DFT results

Compound  Symmetry  Method  Remark  Result
CaMg2Bi2(10-11) [P-3m1] with a SnS(100) [Pnma] overlayer  -  r²SCAN+rVV10 with HSE06 band edges  -  valence offset (film less substrate) -1.27 eV; conduction offset (film less substrate) -0.615 eV
Th3P4(100) [I-43d] with an Al(100) [Fm-3m] overlayer  -  r²SCAN+rVV10  this method failed a lab check: work of separation  work of separation 1.30 J/m²
monolayer MoTe2 on In(101)  -  r²SCAN+rVV10 with HSE06 band edges  this method failed a lab check: a barrier's change between two contacts, against spectra  electron barrier 0.373 eV; hole barrier 1.00 eV
Al0.9375Ga0.0625N/Al0.8125Ga0.1875N interface, strained to AlN (10−10)  -  HSE06 with spin–orbit coupling  -  electron barrier from the first layer into the second -0.217 eV; computed first layer's gap 5.46 eV; computed second layer's gap 5.14 eV
Ca3PI3  I4132  DFT (r2SCAN)  -  electronic permittivity by r2SCAN 4.57
Fd-3m ZnAl2S4(100) on Ia-3 Sc2O3(100)  -  r²SCAN+rVV10 with HSE06 band edges  -  valence offset (film less substrate) 1.70 eV; conduction offset (film less substrate) -0.570 eV
RuSb2(010) [Pnnm] with a Nb2O5(001) [C2/c] overlayer  -  r²SCAN+rVV10 with HSE06 band edges  -  valence offset (film less substrate) -3.22 eV; conduction offset (film less substrate) 0.369 eV
SnHf3O8  P1  hybrid DFT (HSE06)  -  computed band gap 5.34 eV
Ta(110)/1L PtSe2 contact  -  r²SCAN+rVV10 with HSE06 band edges  the sheet didn't stay whole; this method failed a lab check: a barrier's change between two contacts, against spectra  electron barrier 2.02 eV; hole barrier -0.283 eV
Ti5Nb2  C2/c  DFT (r2SCAN)  -  density 5.74 g/cm³; energy above competing phases 76 meV/atom; cohesive energy 5.09 eV/atom; states at Fermi level 0.96 per eV per atom
PbPo(100) [Fm-3m] with a Nb(100) [Im-3m] overlayer  -  r²SCAN+rVV10  this method failed a lab check: work of separation  work of separation 2.37 J/m²
Mo2C(111) [Pbcn] with a FeNi3(100) [Pm-3m] overlayer  -  r²SCAN+rVV10  -  work of separation 4.25 J/m²; shortest distance across 2.16 Å; contact potential 0.714 eV